First-principles data

When TiAl3 (I4/mmm) (D022 structure, [001] tensile loading, all other stress components relaxed to zero) is calculated with DFT (r2SCAN), the length of the most stretched Ti–Al bond at 0% tensile strain is 2.869 angstrom, the length of the most stretched Ti–Al bond at 1% tensile strain is 2.883 angstrom, the length of the most stretched Ti–Al bond at 2.5% tensile strain is 2.904 angstrom, the length of the most stretched Ti–Al bond at 5% tensile strain is 2.942 angstrom, the length of the most stretched Ti–Al bond at 7.5% tensile strain is 2.980 angstrom and the length of the most stretched Ti–Al bond at 10% tensile strain is 3.020 angstrom.